Computed values

We ran PBE+D3(BJ) on ZrSnAs2I2 [P2/m] ((100) in-plane biaxial strain of +2%) and found that its distance from Zr to its farthest first-shell neighbor is 2.915 Å and its perpendicular strain ε⊥ along the (100) normal is -2.602 %.
We ran HSE06@PBE on Mo2SSe3 [P-6m2] and found that its computed direct gap Eg,dir is 1.391 eV.
We ran DFT-PBE on CaFe2PAs [P3m1] (at 4 GPa) and found that its atomic volume is 16.7 Å3/atom.
When MgSnSiO5 [Amm2] (uniaxially strained by +1.6% along [001]) is calculated with DFT-HSE06, the computed direct gap Eg,dir is 4.293 eV.
When AlB7N8 [Cmm2] is calculated with PBE0@PBE, the computed direct gap Eg,dir is 6.157 eV.
When CrPtS4 [P2/m] (uniaxially strained by -1.5% along [001]) is calculated with rev-vdW-DF2, the atomic volume is 17.4 Å3/atom.
We ran DFT-PBEsol on Pb2HfTiO6 [P4/mmm] (at 1.5 GPa) and found that its atomic volume is 12.9 Å3/atom.
We ran DFT-PBE on CsRbSnBr2Cl4 [I-4m2] (shear strain of +3% between the [100] and [001] directions) and found that its ⟨dNN⟩ is 2.801 Å, its minimum first-shell distance around Cl is 2.485 Å and its distance from Cl to its farthest first-shell neighbor is 2.485 Å.